AK13 gives CuZnP2O7 (C2/c) a net magnetization of 0.09 μ_B/atom.
HSE06 gives InAl4N2As3 (R3m) a calculated VBM–CBM gap of 0.00 eV.
OFR2 gives B19 TiAu (Pmma) (at 2.5 GPa) (remark: doubtful) a net magnetization of 0.48 μ_B/atom.
PBEsol predicts that Ta2Nb2SiC2 (R3m) (-1.2% biaxial strain in the (0001) plane) (remark: doubtful) has an E_strain of 4.547 meV atom⁻¹.